DFT results

At the HSE06 hybrid DFT level, tetragonal MgAuZn$_2$Se$_4$ in I$\bar{4}$2m shows a theoretical electronic band gap of 0.00 eV. At the GGA-PBEsol level, cubic Ta$_3$Si in Pm$\bar{3}$m shows a theoretical electronic band gap of 0.00 eV. Experimentally, Ta3Si (A15, Pm-3n) has a band gap of 0 eV (a metal, no gap). According to HSE06 hybrid DFT, trigonal HgZn$_5$Se$_6$ in P3m1 has a theoretical electronic band gap of 1.29 eV. At the GW (G0W0 from r2SCAN) level, trigonal MgZn$_3$Se$_4$ in P3m1 (on the lattice of MgZn3S4) shows a theoretical electronic band gap of 3.55 eV. According to HSE06 hybrid DFT, TiPdPtGa in F-43m has a theoretical electronic band gap of 0.00 eV. At the HISS level, rhombohedral In$_5$N$_2$PAs$_2$ in R3m (+2.4% biaxial strain in the (0001) plane) shows a theoretical electronic band gap of 0.00 eV. At the HSE06 hybrid DFT level, tetragonal Y$_2$CuZnAs$_2$O$_2$ in P$\bar{4}$m2 (+2.4% biaxial strain in the (110) plane, other dimensions held) shows a theoretical electronic band gap of 0.00 eV. According to HSE06 hybrid DFT, orthorhombic Li$_4$CuNBrCl in Imm2 has a theoretical electronic band gap of 2.42 eV.